Simulation summary

Crystal & Symmetry & System & Functional & Result \\
\hline
O3-NaCrO₂ & R3̄m & bands: r2scan & constrained RPA (on r2SCAN's bands without spin) & repulsion U in the frontier d bands by constrained RPA 4.4 eV; Hund's coupling J in the frontier d bands by constrained RPA 0.50 eV; ratio U/W of the frontier d bands by constrained RPA 3.19; ratio of the cost of moving an electron between two ions to its orbitals' spread by hopping 3.35 \\
Cs₂MnTeO₆ & P6̄m2 & bands: r2scan & constrained RPA (on r2SCAN's bands without spin) & repulsion U in the frontier d bands by constrained RPA 4.4 eV; Hund's coupling J in the frontier d bands by constrained RPA 0.45 eV; ratio U/W of the frontier d bands by constrained RPA 3.04 \\